Computed values

When the F-N pair (F_{i}–N_{O}) in low quartz (SiO2) (net magnetization 0 μB (q = 0), 1 μB (q = -1)) is calculated with HISS, the ΔQ (0/-1) is 13.49 amu^½ Å and the peak atomic displacement for the 0/-1 charge-state pair is 2.73 Å.

When the Ta-C pair (Ta_{Zr}–C_{O}) in monoclinic ZrO2 (space group P2_1/c, No. 14) (charge 0, spin 1/2, on the O site with 4 Zr at a mean 2.21 Å, about C1 symmetry, nucleus: Ta with 6 O at 1.95 to 2.28 Å and 1 C at 2.04 Å, part of the defect, 2.04 Å from the atom with the most spin) is calculated with r²SCAN on HSE06 geometries (remark: transition-metal guests' couplings missed their lab check; this charge is never the stable one; the isotropic part lacks core polarization; in a test radical the isotropic part was over 25% off the all-electron value), the ¹⁸¹Ta anisotropic hyperfine parameter b (A∥ = a + 2b) is 3.03 MHz.

When the V_P-O complex near the interface of Al2O3 on In-terminated InP(001) (2.0 Å deep in InP, from interface 1 at its cation-terminated top (001) face bordering Al2O3) is calculated with DFT-r2SCAN (remark: one site in one model; a metastable level in HSE06; includes a wider rearrangement of the stack; the same calculation in HSE06 missed its lab check), the defect transition level (+1/0) above EV of InP is 0.97 eV and the defect transition level (0/-1) above EV of InP is 0.51 eV.

When the splitting of surface-bound N2H4 into surface-bound NH2NH and H on the ruthenium (10-15) surface already carrying 1.8 cyclopentadienyl ligands per square nanometer (simulation cell of 1.69 nm² in the surface plane) is calculated with harmonic transition-state theory on rev-vdW-DF2 (remark: this method missed its lab check on clean surfaces' barriers; any barrier to entering the layer is left out), the decadic logarithm of the reactive sticking coefficient at 300 °C in the absence of blocking by the layer is 0.0.

We ran r²SCAN ΔSCF on r²SCAN+rVV10 geometries on a surface Ga atom (bonded to H and 3 O; 0.2 Å below the adsorbate-free surface's top heavy atom) beside reacted B2H6 (split into B2H5 (on O) and H (on Ga)) on bare β-Ga2O3(010) (coverage 0.73 per nm²) (remark: its lab check passed, but had no case like this; the surface is metastable, as it has a lower form; other products may be lower) and found that its Ga 2p3/2 binding energy shift relative to the substrate peak is -0.40 eV, its Ga 2p3/2 CLS in the initial-state approximation, relative to the substrate peak is -0.27 eV and its final-state component of the Ga 2p3/2 CLS (referenced to the substrate line) is -0.13 eV.

When a lattice O atom given an initial recoil energy in InGaZnO4 (layered, Ga/Zn-ordered structure, axes b < a < c, bonded to 3 In and 1 Zn, 182-atom cell at 0 K, kicked along [0.04 1 0.49], 31° from pointing at a bonded neighbour, on a line that passes 1.1 Å from the O atom 2.6 Å ahead, one trajectory after a recoil of 20.6 eV) is calculated with r²SCAN molecular dynamics (remark: may be off, as a trajectory didn't conserve energy well), the PKA displacement at t = 28.57 fs is 2.49 Å, the PKA displacement at t = 42.39 fs is 3.26 Å, the PKA displacement at t = 64.94 fs is 3.88 Å, the PKA displacement at t = 94.82 fs is 3.91 Å, the PKA displacement at t = 139.4 fs is 3.48 Å and the PKA displacement at t = 210.13 fs is 3.86 Å.

When an O atom (bonded to 1 In, 1 Ga and 1 Zn; 3.04 Å from the defect) at an O vacancy (charge +2; the missing O was bonded to 2 In, 1 Ga and 1 Zn; nearest metals Zn at 2.2 Å, In at 2.3 Å, In at 2.3 Å, Ga at 2.9 Å and Ga at 3.2 Å) in amorphous oxide with a metal composition of In:Ga:Zn = 1:3:2 is calculated with DFT-r2SCAN (remark: such values missed their lab check; a learned potential made the glass), the C_Q (e²qQ/h) of ¹⁷O is 3.84 MHz and the quadrupolar asymmetry parameter ηQ is 0.40.

When Sc diffusion via vacancies in Mo (space group Im-3m, No. 229) (Mo-site substitutional–vacancy pair, vacancy also on the Mo site) is calculated with DFT-r2SCAN, the Bader charge on Sc in the most stable configuration is 1.40 e, the m_Sc, lowest-energy state is 0 Bohr magnetons, the ground-state relaxation volume is -2.5 Å^3 and the shortest Sc-Mo distance in the lowest-energy state is 2.75 Å.

When the reaction Ru(dmbd)(CO)3* → Ru(dmbd)(CO)2* + CO* on Al-terminated RuAl(100) precovered with 14.9 Al per nm² (1.61 nm² cell, dmbd: 2,3-dimethylbutadiene) is calculated with harmonic transition-state theory on r²SCAN+rVV10//rev-vdW-DF2 (remark: the same calculation in rev-vdW-DF2 missed its lab check on clean surfaces' barriers; the surface itself rearranges; an adsorbed state may be short-lived; the saddle has no imaginary mode on a rigid slab; the layer is metastable; the saddle is mainly another motion than the bond's breaking; may be too fast, as any rise to the separated fragments isn't counted), the log₁₀ of the forward rate constant kf (s⁻¹) at 200 °C is 3.9, the log₁₀ of the forward rate constant kf (s⁻¹) at 300 °C is 5.4 and the log₁₀ of the forward rate constant kf (s⁻¹) at 400 °C is 6.5.

When the reaction OH* + N2H4 → NHNH2* + H2O (surface group's replacement) on hydroxylated rutile SnO2(110) (4.7 terminal OH nm⁻², 4.7 bridging OH nm⁻²) (1.29 nm² slab cell) is calculated with r²SCAN+rVV10 (remark: not checked against measurements; sensitive to the slab's thickness), the binding energy before reaction (negative if bound) is -0.68 eV, the overall reaction energy at the best site found, separated reactants to separated products is -0.06 eV and the energy of reaction from isolated reactants to adsorbed products, before any product desorbs is -0.27 eV.

When the reaction Si2H6(g) → SiH3* + SiH3* (dissociative adsorption; SiH3 goes to the N atom and SiH3 to the Al atom) at two top atoms that face each other across a trough (bare Al and bare N) on clean (10-10)-oriented AlN surface (periodic cell with a 1.23 nm² cross section) is calculated with rev-vdW-DF2//r²SCAN+rVV10 (remark: not checked against measurements; other bonds change too; the product isn't quite the equation's), the relative energy of the product (non-interacting reactants taken as zero) is -2.01 eV.

We ran r²SCAN on r²SCAN+rVV10 geometries on a free-standing (101) film of 8 cation layers cut from polar orthorhombic (Pca21) HfO2 (polar axis c, with 3 H2O taken up on each face and 1 × (H⁺ taken off on the positive face and H⁺ added on the negative face) per 36 Å² cell) (remark: not checked against measurements; the bare film is only metastable) and found that its reaction energy per cell of the bare film taking up H2O (negative when exothermic) is -10.218 eV.

When SiH2I2* decomposition to SiHI2* + H* over Co/Si-terminated CoSi(100) with 13.7 atoms/nm² of predeposited silicon (simulation cell of 1.17 nm² in the surface plane) is calculated with harmonic transition-state theory on RPBE//rev-vdW-DF2 (remark: the reactant is unbound in this method, so this means little), the log₁₀ of the forward rate constant kf (s⁻¹) at 200 °C is 8.6, the log₁₀ of the forward rate constant kf (s⁻¹) at 300 °C is 9.3 and the log₁₀ of the forward rate constant kf (s⁻¹) at 400 °C is 9.8.

We ran HSE06 ΔSCF on r²SCAN+rVV10 geometries on an O atom (in C2H5O; bonded to C, and to Si of the surface) of reacted Si(OEt)4 (split into C6H15FO3Si (with F from the slab, with no bond to the surface) and C2H5O (on Si)) on (2×1)-reconstructed Si(100) surface with each dimer atom capped by one F (coverage 0.85 × 10¹⁴ cm⁻²) (remark: its lab check passed, but had no case like this; other products may be lower) and found that its O 1s binding energy (referenced to the vacuum level of the adsorbate-free surface, calibrated to one measured line) is 537.30 eV.

When Ba- and Ta-codoped o-Hf0.5Zr0.5O2 (Pca2₁), Ba at 3.12% and Ta at 6.25% of the cation sublattice (no applied stress, one SQS realization with cell contents Zr15Hf14Ta2BaO64) is calculated with DFT-PBEsol (remark: not checked against measurements), the average ion-clamped dielectric constant ε∞ is 5.39.

When Ta at an interstitial site in 4H-SiC (4H polytype, charge +2, spin 1/2, about Cs symmetry, nucleus: Si with 3 C at 1.76 to 1.92 Å and 1 Ta at 2.26 Å, 2.26 Å from the atom with the most spin) is calculated with r²SCAN on HSE06 geometries, the Voronoi spin population of the atom is -0.018 electrons.